First-principles data

r2SCAN+rVV10 run on 180° domain wall lying on (10-10) in R3c LiNbO₃, the X wall, at -1% biaxial strain across the polar axis (remark: not checked against measurements; the cell's two walls differ) finished: critical field for barrierless motion of the entire domain wall at 0 K = 4.3 MV/cm